Computed values

Q: What does HSE06 at r2SCAN's lattice give for the Al(Si)-C(Si) complex in 3C-SiC (3C polytype, charge -1, Cs symmetry)?
A: The interatomic distance d_C–C from the defect C, averaged over 4 adjacent C atoms is 1.665 Å.